## AgCrSeTe (R3m, #160), under biaxial strain of +1.5% in the (0001) plane
PBEsol results
strain normal to the (0001) plane: -2.229 %

## PdAuSn₈ (C222, #21), +2% (001) biaxial strain, out-of-plane dimension fixed
PBEsol results
mean in-plane stress, positive in tension: 2.576 GPa

## SnSi₂Ge₃ (Imm2, #44), uniaxial strain ∥ [001]: +1%
r²SCAN results
remark: without LO-TO splitting
top optical phonon: 403 cm⁻¹

## fluorite-type PtAl2 (Fm-3m)
r²SCAN results
lattice constant a: 5.901 Å
density: 8.049 g/cm³
mean distance to the nearest neighbour: 2.555 Å
expt.: a = 5.91 Å (fluorite, 298 K), density = 7.963 g/cm³ (X-ray)

## SnSi₃O₈ (C2, #5), +1% uniaxial deformation along [001], cell otherwise fixed
LDA results
mean electron mass: 0.68 electron masses

## LiNiO₂ (P4/mmm, #123), under biaxial strain of -0.75% in the (110) plane
PBE results
volume: 8 Å³ per atom

## BaSrZr₂O₆ (P4/mmm, #123), +2.4% uniaxial deformation along [001], cell otherwise fixed
r²SCAN results
mean distance to the nearest neighbour: 2.273 Å
shortest distance from Zr to its first shell of neighbours: 2.090 Å
longest distance from Zr to its first shell of neighbours: 2.139 Å

## K₃SbCl₆ (Fm3̄m, #225)
r²SCAN results
hole mass (harmonic mean over directions): 1.532 m_e

## SbVSe₄ (P6₃/mmc, #194), under biaxial strain of -1.2% in the (0001) plane
PBE+D3(BJ) results
volume: 22 Å³ per atom

## MnFePt₆ (P4/mmm, #123)
PET-OMat-S (machine-learned potential) results
energy of formation: -0.3 eV per atom

## Pb3S2Se (P-3m1)
PET-MAD-S 1.6 (machine-learned potential) results
volume: 28 Å³ per atom

## purple plague (AuAl₂) (Fm3̄m, #225)
PBEsol results
density of states within about 0.2 eV of the Fermi level: 0.300 states/eV per atom
mean Fermi velocity: 11.03 10⁵ m/s

## HfSiO4 (P21/c)
PBEsol results
mean distance from the Hf site to its 6 nearest neighbours: 2.061 Å

## FeS (P4/nmm, #129)
PBE+D3(BJ) results
density of states within about 0.2 eV of the Fermi level: 0.522 states/eV per atom
mean Fermi velocity: 3.109 10⁵ m/s
Drude plasma energy (mean over directions): 3.127 eV
Drude plasma energy (in the basal plane): 3.741 eV
Drude plasma energy (along c): 1.155 eV
resistivity times mean free path, ρλ (mean over directions): 18.55 10⁻¹⁶ Ω m²

## Ru₂Pd₃Si₁₀ (I4/mmm, #139)
LDA results
energy of formation: -0.3 eV per atom

## MgAl₂ZrO₆ (R32, #155)
PBE results
volume: 10 Å³ per atom